DFT results

Y4Rh3Ga [Pmm2, orthorhombic] was studied in r²SCAN, where its ρλ along the worst axis equals 43.0 ×10⁻¹⁶ Ω m².
Within r²SCAN, Sc6Ir5Sn [Immm, orthorhombic] is found to have a ρλ along the worst axis of 23.5 ×10⁻¹⁶ Ω m².
YMgNi10 [Pmmm, orthorhombic] was studied in r²SCAN, where its ρλ along the worst axis equals 13.6 ×10⁻¹⁶ Ω m² and its current spin polarization equals 18 %.
Within r²SCAN, Pd5P [C2/m] is found to have a ρλ along the worst axis of 14.2 ×10⁻¹⁶ Ω m².
Within r²SCAN, FeCu5Al2 [P4/mmm] is found to have a ρλ along the worst axis of 13.5 ×10⁻¹⁶ Ω m² and a current spin polarization of 63 %.
Within r²SCAN, Ni3Pt [Cmcm] is found to have a ρλ along the worst axis of 8.26 ×10⁻¹⁶ Ω m² and a current spin polarization of 32 %.
Within r²SCAN, Cu3Ag [Pmmm] is found to have a ρλ along the worst axis of 8.42 ×10⁻¹⁶ Ω m².
Within r²SCAN, Sr2AgGe2 [C2/m, monoclinic] is found to have a ρλ along the worst axis of 77.3 ×10⁻¹⁶ Ω m².
Within r²SCAN, Cu2CoTe3 [C2/m] is found to have a ρλ along the worst axis of 72.2 ×10⁻¹⁶ Ω m².
La3ScSi2 [Immm, orthorhombic] was studied in r²SCAN, where its ρλ along the worst axis equals 41.5 ×10⁻¹⁶ Ω m² and its current spin polarization equals 20 %.
Pt2AuGa2 [P4/mbm] was studied in r²SCAN, where its ρλ along the worst axis equals 20.4 ×10⁻¹⁶ Ω m².
Ba2Cu3AgAs4 [P-4m2] was studied in r²SCAN, where its ρλ along the worst axis equals 59.2 ×10⁻¹⁶ Ω m².
CaPd4AlSn2 [R-3m] was studied in r²SCAN, where its ρλ along the worst axis equals 17.7 ×10⁻¹⁶ Ω m².
V5Ru2 [C2/m] was studied in r²SCAN, where its ρλ along the worst axis equals 10.6 ×10⁻¹⁶ Ω m².
Within r²SCAN, Pd5Pt2 [C2/m, monoclinic] is found to have a ρλ along the worst axis of 7.48 ×10⁻¹⁶ Ω m² and a current spin polarization of 1 %.
Within r²SCAN, Sr3Pd2Al2 [Pbcm, orthorhombic] is found to have a ρλ along the worst axis of 69.3 ×10⁻¹⁶ Ω m².
ScV2Pt9 [P4/mmm, tetragonal] was studied in r²SCAN, where its ρλ along the worst axis equals 18.0 ×10⁻¹⁶ Ω m² and its current spin polarization equals -8 %.
Within r²SCAN, Ti2RuCu [P4/mmm] is found to have a ρλ along the worst axis of 10.1 ×10⁻¹⁶ Ω m².
Within r²SCAN, YCu3Si2 [C2/m, monoclinic] is found to have a ρλ along the worst axis of 26.2 ×10⁻¹⁶ Ω m².
Sc2TiPt9 [P4/mmm] was studied in r²SCAN, where its ρλ along the worst axis equals 16.7 ×10⁻¹⁶ Ω m².
SmPtAs [P63/mmc, hexagonal] was studied in r²SCAN, where its ρλ along the worst axis equals 44.0 ×10⁻¹⁶ Ω m².
Within r²SCAN, Ti2Nb2C3 [C2/m, monoclinic] is found to have a ρλ along the worst axis of 29.9 ×10⁻¹⁶ Ω m².
Within r²SCAN, AuGa [Pnma, orthorhombic] is found to have a ρλ along the worst axis of 19.1 ×10⁻¹⁶ Ω m².
Cs3ThNp2Se6 [C2/m, monoclinic] was studied in r2SCAN+rVV10, where its ρλ along the worst axis equals 109 ×10⁻¹⁶ Ω m² and its current spin polarization equals 50 %.